Compound	Symmetry	Method	Density of states at the Fermi level [per eV per atom]
YCoZn11	C2/m	r2SCAN meta-GGA	0.36
Ba4MgIr3O12	R-3m	r2SCAN meta-GGA	0.51